DFT results

Within DFT-LDA, Y<sub>3</sub>PdZn<sub>3</sub>Si<sub>2</sub>(10-10) in No. 189 (thickness t = 11.7 Å) is found to have a work function of 3.25 eV.
ScPt<sub>5</sub>Zn<sub>4</sub>(101) in No. 123 (thickness t = 11.4 Å) was studied in hybrid DFT (HSE06), where its work function equals 4.44 eV.
Pd<sub>2</sub>B(010) in No. 58 (thickness t = 5.1 Å) was studied in DFT (PBEsol), where its work function equals 4.80 eV.
The (11-20) surface of MgV4AlC2 in P-6m2 (5.8 Å film) was studied in r2SCAN+D3(BJ), where its work function equals 3.60 eV.